First-principles data

tetragonal KBa4O4 (I4/m) by HSE06 -> theoretical band gap 0.12 eV
tetragonal AgCd2AlTe4 (I-42m) by HSE06 -> theoretical band gap 1.83 eV